Calculated properties

Crystal  Symmetry  System  Functional  Remark  Result
ordered InSe0.5S0.5  P2/m  -  r2SCAN+D3(BJ)  doubtful: a label or description may not fit the structure that was computed  lattice constant a 4.586 Å; lattice constant b 4.035 Å; lattice constant c 10.87 Å
MgB2GeO6  R-3  point defect v_O[0], 40-atom host supercell, chemical potentials taken from the elemental phases  SevenNet-l3i5 (machine-learned potential)  -  defect formation energy 5.92 eV
TaNiAl2  P4/mmm  (110)-oriented surface, 8.0 Å thick film  r2SCAN+rVV10  -  density of states within about 0.2 eV of the Fermi level 0.458 states/eV per atom
Zr4InN2  Cmcm  Zn substituting for In, 1 in 4  HSE06  -  density of states within about 0.4 eV of the Fermi level 0.298 states/eV per atom
Y3Cu4Si4  C2/m  point defect Zn_Cu, 1-in-12 replacement  PET-OMat-S (machine-learned potential)  -  substitution energy 0.12 eV
Pb4Sn3S4Se3  Cm  -  PBEsol  -  lattice constant a 7.244 Å; lattice constant b 4.186 Å; lattice constant c 24.07 Å
TiCu2Al  Fm-3m  Zn substituting for Al, 1 in 8  PET-OMat-S (machine-learned potential)  -  substitution energy 0.46 eV
BaMoO4  P21/m  (001) surface, 14.9 Å film  HISS+SOC  -  electron affinity 0.93 eV
BaPtSn3  Fmm2  -  MS-PBEl  -  density of states within about 0.4 eV of the Fermi level 0.360 states/eV per atom
NaCl-type americium phosphide  -  (001)-oriented surface, 11.3 Å thick film  PBEsol+D4  -  work function 3.69 eV
ZnReF6  R-3  point defect O_F, 16.7% O doping  HSE06  -  theoretical widest gap near the Fermi level 2.222 eV; theoretical gap between filled and empty levels 2.016 eV; net spin moment of the cell 2 μB; largest spin moment on one atom 0.972 μB
Ga3Al2As2Sb3  I-4m2  point defect Zn_Ga (next to 4 Sb), 1-in-9 replacement  HSE06  -  theoretical widest gap near the Fermi level 0.764 eV; theoretical gap between filled and empty levels 0.000 eV
MnFe2Al3  P4/mmm  (101)-oriented surface, 5.4 Å thick film  HSE06  doubtful: it includes the strain energy of another functional's geometry  surface energy 1.20 J/m²
indium vanadate-V  -  point defect Mn_V, 1-in-4 replacement  r2SCAN  -  net spin moment of the cell 2.001 μB; largest spin moment on one atom 2.254 μB
RaSr2F6  I4/mmm  -  HSE06  -  energy of formation -4.00 eV per atom
CaWF6  Fm-3m  (110)-oriented surface, 8.9 Å thick film  r2SCAN  -  ionization potential 3.24 eV
TiVSn2S8  C2/m  point defect Sn_i[0], 24-site supercell  r2SCAN  -  largest shift of a host atom 0.175 Å
FeCo3Pd3  Imm2  (100)-oriented surface, 5.3 Å thick film  HSE06  -  density of states within about 0.2 eV of the Fermi level 0.267 states/eV per atom; spin polarisation near the Fermi level -10.53 %; largest spin moment on one atom 3.437 μB
YAg2GaAl  P4/nmm  (100)-oriented surface, 8.3 Å thick film  optB88-vdW  -  density of states within about 0.2 eV of the Fermi level 0.695 states/eV per atom
Sc3GeS2  Immm  (001)-oriented surface, 16.7 Å thick film  HSE06  doubtful: it includes the strain energy of another functional's geometry  surface energy 1.08 J/m²
FeCN2 (iron carbodiimide)  P63/mmc  (11-20)-oriented surface, 4.6 Å thick film  r2SCAN  not the ground state  largest spin moment on one atom 3.525 μB
BaCuSn  P4/nmm  point defect Zr_Ba, 1-in-8 replacement  r2SCAN  -  substitution energy 0.66 eV
Hf2TaSe3Te3  Cm  -  TM  -  theoretical band gap 0.00 eV
V2TiO5  Cmcm  (001)-oriented surface, 4.9 Å thick film  PBEsol  -  net moment 0.50 μB per atom